With rSCAN, we obtain for ordered InSe0.75S0.25 (space group No. 156) an average electron effective mass of 0.11 mₑ.

Calculations on TlAsO4 (space group I-4) with PBEsol yield an average electron effective mass of 0.52 mₑ.

Calculations on ordered Sn0.25Ge0.25Si0.5O2 (space group No. 6) with revPBE+D3(BJ) yield an average electron effective mass of 0.31 mₑ.

With r2SCAN, we obtain for zinc silicate (Zn2SiO4) (space group No. 122) an average electron effective mass of 0.35 mₑ.

With PBE, we obtain for monoclinic zirconia (space group No. 14) an average electron effective mass of 1.68 mₑ.

With PBEsol, we obtain for SnGeSi14 (space group P-42m) (remark: doubtful: the gap is so narrow that the bands may be inverted) an average electron effective mass of 0.26 mₑ.

Calculations on bridgmanite (MgSiO3) (space group Pnma) (+1.5% uniaxial strain along [100], other dimensions held) with LDA yield an average electron effective mass of 0.44 mₑ.

With PBE, we obtain for LuAl3O6 (space group No. 146) (uniaxial [1-100] strain of +1.6%, laterally clamped) an average electron effective mass of 0.37 mₑ.

Calculations on Mg2ZnO3 (space group No. 164) (uniaxial [1-100] strain of +1.6%, laterally clamped) with r2SCAN yield an average electron effective mass of 0.33 mₑ.

Calculations on MgGeO2 (space group No. 129) with rev-vdW-DF2 yield an average electron effective mass of 0.44 mₑ.

Calculations on HfZrSe4 (space group P21/m) (-3% uniaxial strain along [100]) with PBEsol yield an average electron effective mass of 0.37 mₑ.

Calculations on ordered AlAs0.5Sb0.5 (space group No. 160) with LAK yield an average electron effective mass of 0.14 mₑ.

Calculations on Ti3GeO8 (space group Cmmm) (-2.4% biaxial strain in the (010) plane) with GFN1-xTB (tight binding) (remark: doubtful) yield an average electron effective mass of 1.56 mₑ.

Calculations on sodium niobate (NaNbO3) (space group No. 160) (uniaxial [0001] strain of +1.6%, laterally clamped) with PBEsol yield an average electron effective mass of 0.76 mₑ.

With PBEsol, we obtain for BaSrHfTiO6 (space group P4/nmm) (remark: doubtful) an average electron effective mass of 0.66 mₑ.

Calculations on C-type scandium oxide (applied [001]–[110] shear of +1.12%) with PBE yield an average electron effective mass of 1.14 mₑ.